First-principles data

We ran PBE0-D3(BJ) on the gas-phase reaction RhCp(chd) → RhCp + chd (chd: 1,3-cyclohexadiene) and found that its shortest Rh-C distance to the leaving ligand in the reactant is 2.087 Å, its longest rhodium-carbon distance to the departing ligand in the reactant is 2.123 Å, its summed Wiberg-Mayer bond order to the departing ligand is 1.85, its QTAIM charge of the leaving ligand in the reactant is -0.21 e and its vertical electronic dissociation energy (unrelaxed fragments) is 515 kJ mol⁻¹.

We ran PBE0-D3(BJ) on the gas-phase reaction Rh(EtCp)(cod) → Rh(cod) + EtCp (cod: 1,5-cyclooctadiene) and found that its shortest Rh-C distance to the leaving ligand in the reactant is 2.212 Å, its longest rhodium-carbon distance to the departing ligand in the reactant is 2.283 Å, its summed Wiberg-Mayer bond order to the departing ligand is 1.07, its QTAIM charge of the leaving ligand in the reactant is -0.25 e and its vertical electronic dissociation energy (unrelaxed fragments) is 426 kJ mol⁻¹.

When the gas-phase reaction Rh(EtCp)(chd) → Rh(EtCp) + chd (chd: 1,3-cyclohexadiene) is calculated with PBE0-D3(BJ), the shortest Rh-C distance to the leaving ligand in the reactant is 2.088 Å, the longest rhodium-carbon distance to the departing ligand in the reactant is 2.126 Å, the summed Wiberg-Mayer bond order to the departing ligand is 1.83, the QTAIM charge of the leaving ligand in the reactant is -0.23 e and the vertical electronic dissociation energy (unrelaxed fragments) is 522 kJ mol⁻¹.

We ran PBE0-D3(BJ) on the gas-phase reaction Rh(MeCp)(chd) → Rh(MeCp) + chd (chd: 1,3-cyclohexadiene) and found that its shortest Rh-C distance to the leaving ligand in the reactant is 2.088 Å, its longest rhodium-carbon distance to the departing ligand in the reactant is 2.123 Å, its summed Wiberg-Mayer bond order to the departing ligand is 1.84, its QTAIM charge of the leaving ligand in the reactant is -0.22 e and its vertical electronic dissociation energy (unrelaxed fragments) is 522 kJ mol⁻¹.